- amorphous In-Ga-Zn oxide (In:Ga:Zn = 3:1:2), O atom (bonded to 3 In and 1 Zn; 3.33 Å from the defect) at interstitial H (charge -1; as a hydroxyl; nearest metals In at 2.6 Å, In at 2.6 Å, Ga at 2.7 Å, Zn at 2.8 Å and In at 3.1 Å): LAK on r2SCAN geometries (remark: such values missed their lab check; a learned potential made the glass; it may ionize in a larger cell; metals trap two of the electrons, and in HSE06 such forms are almost never as stable as charge +1) NQCC C_Q for ¹⁷O -1.39 MHz
- amorphous phase of InGaZnO4 (3 K/ps quench), O atom (bonded to 2 Ga and 1 Zn; 3.48 Å from the defect) at an O vacancy (charge +2; the missing O was bonded to 1 In and 2 Ga; nearest metals Ga at 2.2 Å, In at 2.5 Å, Ga at 2.7 Å, Ga at 3.2 Å and In at 3.7 Å): HSE06 on r2SCAN geometries (remark: such values missed their lab check; a learned potential made the glass; includes a lasting rearrangement of the glass) NQCC C_Q for ¹⁷O 5.18 MHz
- non-crystalline In-Ga oxide of metal composition In:Ga = 3:1, O atom (bonded to 4 In; 4.00 Å from the defect) at interstitial H (charge +1; as a hydroxyl; nearest metals In at 2.6 Å, In at 2.6 Å, Ga at 2.8 Å, In at 2.8 Å and In at 3.2 Å): HSE06 on r2SCAN geometries (remark: such values missed their lab check; a learned potential made the glass; includes a lasting rearrangement of the glass) NQCC C_Q for ¹⁷O 3.08 MHz
- non-crystalline In-Zn oxide of metal composition In:Zn = 1:5, O atom (bonded to 4 Zn; to 5 Zn without the defect; 2.96 Å from the defect) at an O vacancy (charge 0; the missing O was bonded to 4 Zn; nearest metals Zn at 1.4 Å, Zn at 1.7 Å, Zn at 2.1 Å, Zn at 2.5 Å and Zn at 3.6 Å): HSE06 on r2SCAN geometries (remark: such values missed their lab check; a learned potential made the glass) NQCC C_Q for ¹⁷O 1.65 MHz
- amorphous In-Ga-Zn oxide (In:Ga:Zn = 4:2:3), O atom (bonded to 1 In, 2 Ga and 1 Zn; 3.00 Å from the defect) at an O vacancy (charge +2; the missing O was bonded to 1 In, 1 Ga and 1 Zn; nearest metals Zn at 2.0 Å, Ga at 2.5 Å, In at 2.5 Å, Zn at 3.2 Å and Ga at 3.6 Å): HSE06 on r2SCAN geometries (remark: such values missed their lab check; a learned potential made the glass) NQCC C_Q for ¹⁷O -3.23 MHz
- non-crystalline Ga-Zn oxide of metal composition Ga:Zn = 1:2, O atom (bonded to 1 Ga and 2 Zn at 1.85 to 1.98 Å), melt-quench model no. 2, without defects: r2SCAN (remark: such values missed their lab check; a learned potential made the glass) NQCC C_Q for ¹⁷O 4.84 MHz, asymmetry parameter η of the electric field gradient tensor 0.33
- non-crystalline In-Zn oxide of metal composition In:Zn = 1:3, O atom (bonded to 2 In and 2 Zn at 1.95 to 2.08 Å), melt-quench model no. 3, without defects: r2SCAN (remark: such values missed their lab check; a learned potential made the glass) NQCC C_Q for ¹⁷O 3.53 MHz, asymmetry parameter η of the electric field gradient tensor 0.59
- amorphous phase of In-Ga-Zn-O with 5:1:6 cation stoichiometry, O atom (bonded to 2 In, 1 Ga and 1 Zn at 1.87 to 2.30 Å), melt-quench model no. 4, without defects: r2SCAN with semicore states (remark: such values missed their lab check; a learned potential made the glass) NQCC C_Q for ¹⁷O -2.68 MHz
- amorphous phase of In-Ga-Zn-O with 10:1:1 cation stoichiometry, O atom (bonded to 2 In and 1 Ga; 2.92 Å from the defect) at an O vacancy holding one H (charge +1; as H on metal; the missing O was bonded to 3 In; nearest metals In at 1.8 Å, In at 2.2 Å, In at 2.3 Å, In at 3.2 Å and In at 3.6 Å): r2SCAN (remark: such values missed their lab check; a learned potential made the glass) NQCC C_Q for ¹⁷O 5.02 MHz, asymmetry parameter η of the electric field gradient tensor 0.59
- Ga2O3 in the amorphous state, O atom (bonded to 3 Ga at 1.85 to 1.99 Å) (the higher in coupling of 2 such), melt-quench model no. 3, without defects: LAK on r2SCAN geometries (remark: such values missed their lab check; a learned potential made the glass) NQCC C_Q for ¹⁷O 4.45 MHz
- amorphous phase of In-Ga-Zn-O with 1:3:2 cation stoichiometry, O atom (bonded to 1 In and 2 Ga; 2.24 Å from the defect) at an O vacancy (charge +2; the missing O was bonded to 1 In and 3 Ga; nearest metals Ga at 2.2 Å, In at 2.3 Å, Ga at 2.5 Å, Ga at 2.6 Å and Ga at 3.0 Å): r2SCAN (remark: such values missed their lab check; a learned potential made the glass) NQCC C_Q for ¹⁷O 5.91 MHz, asymmetry parameter η of the electric field gradient tensor 0.51